orthorhombic K₂Cd₃Te₄ (space group Pnma, No. 62) | r²SCAN+rVV10 shifted to the HSE06 gap | refractive index at 589 nm (along a) 2.70 | refractive index at 589 nm (along b) 2.67 | refractive index at 589 nm (along c) 2.82
cubic La₄Pd₁₂Al (space group Im3̄m, No. 229) | r2SCAN | electrons per atom (filled shells, La 5d) 2.0 | band centre from the Fermi level (filled shells, La 5d) -3.35 eV | electrons per atom (filled shells, La 4f) 0.2 | band centre from the Fermi level (filled shells, La 4f) -2.94 eV | electrons per atom (filled shells, Pd 4d) 9.3 | band centre from the Fermi level (filled shells, Pd 4d) -3.33 eV
monoclinic La₆SiSe₃S₂ (space group C2/m, No. 12) | HSE06 | computed band gap 0.00 eV
monoclinic Na₃Ac₂PuSe₆ (space group C2/m, No. 12) | r²SCAN+rVV10 | magnetic moment 0.42 μB/atom
triclinic La₄PtBr₅ (space group P1̄, No. 2) | r²SCAN+rVV10 | electron density of states mass 1.9 m_e | effective density of conduction states at 300 K 6.4e+19 per cm³ | distance to the next conduction band of its spin 0.00 eV | hole mass 0.58 m_e | hole density of states mass 2.7 m_e | effective density of valence states at 300 K 1.1e+20 per cm³
tetragonal BaMg₂Ge₂ (space group P4/nmm, No. 129) | r2SCAN | reflectance (450 nm) 49 % | reflectance (550 nm) 39 % | reflectance (633 nm) 34 % | reflectance (650 nm) 34 %
triclinic CsLiNpBr₅ (space group P1̄, No. 2) | HSE06 | computed band gap 3.52 eV
monoclinic Y₃NiGe₃ (space group C2/m, No. 12) | r2SCAN | colour CIELAB (L*) 71 | colour CIELAB (a*) 0.00 | colour CIELAB (b*) 1 | colour CIELAB (C*) 1
trigonal KTl₃Zn₂F₈ (space group P3̄m1, No. 164) | r2SCAN | computed least direct gap 4.36 eV | computed band gap with spin-orbit coupling 4.19 eV
orthorhombic K₂CrCl₃F (space group Immm, No. 71) | HSE06 | computed least direct gap 3.36 eV
monoclinic Rb₃CoF₆ (space group C2/m, No. 12) | r²SCAN+U | electrons per atom (filled shells, Rb 4p) 6.0 | band centre from the valence band top (filled shells, Rb 4p) -7.83 eV | electrons per atom (filled shells, Co 3d) 6.6 | band centre from the valence band top (filled shells, Co 3d) -4.16 eV | electrons per atom (filled shells, F 2p) 5.8 | band centre from the valence band top (filled shells, F 2p) -1.79 eV
tetragonal CrNi₁₄Ge (space group P4/mmm, No. 123) | r2SCAN | log moment slope with log volume 1.49 | hydrostatic bulk modulus 201 GPa
triclinic Ca₂FeRhO₆ (space group P1̄, No. 2) | r²SCAN+U | magnetic moment 0.20 μB/atom
cubic Fe₅Al₃ (space group Im3̄m, No. 229) | r2SCAN | magnetic moment 1.50 μB/atom
orthorhombic La₃Ag₄Al₄ (space group Immm, No. 71) | r2SCAN | formation energy -0.37 eV/atom
tetragonal Au₂CuAl (space group I4̄m2, No. 119) | r2SCAN | states at Fermi level with spin-orbit coupling 0.23 per eV per atom
RbTl4Cl5 (space group Immm) | r²SCAN+rVV10 shifted to the HSE06 gap | onset of direct absorption at 1 per μm 3.51 eV | computed onset above band gap 0.04 eV | onset of direct absorption at 10 per μm 4.15 eV | direct absorption at 589 nm 0.00 per μm | efficiency of an ideal solar cell 0.5 μm thick by direct absorption 1.2 %
Fe2AlGe (space group P4/mmm) | r2SCAN | mean spins with what they induce (Fe) 1.68 μB
monoclinic MnNbS₄ (space group C2/m, No. 12) | r²SCAN+rVV10 | reflectance (450 nm) 34 % | reflectance (550 nm) 39 % | reflectance (633 nm) 40 % | reflectance (650 nm) 40 %
orthorhombic La₅Ir₂Au₂ (space group Cmce, No. 64) | r2SCAN | volume 27.3 Å³/atom
tetragonal Ca₂Ir₄InSn₃ (space group P4̄m2, No. 115) | r2SCAN | electrons per atom (filled shells, Ir 5d) 8.3 | band centre from the Fermi level (filled shells, Ir 5d) -2.46 eV | electrons per atom (filled shells, In 5s) 1.2 | band centre from the Fermi level (filled shells, In 5s) -6.15 eV | electrons per atom (filled shells, In 5p) 2.1 | band centre from the Fermi level (filled shells, In 5p) -3.79 eV
monoclinic C₄H₁₄Br₂N₂O (space group C2/c, No. 15) | r²SCAN+rVV10 | electron mass (along b) 0.60 m_e | electron mass (at 9° from [101]) 0.68 m_e | electron mass (at 2° from [10−1]) 1.1 m_e
trigonal ZnV₂O₆ (space group P3̄1m, No. 162) | r2SCAN | electron effective mass 3.40 m_e
tetragonal Y₂Rh₅B₂Sb (space group P4/mbm, No. 127), 121Sb Mössbauer parameters | r2SCAN | isomer shift against InSb (Sb) 2.00 mm/s | quadrupole coupling (Sb) -4.52 mm/s | field gradient Vzz (Sb) 10.3 ×10²¹ V/m² | field gradient's asymmetry (Sb) 0.00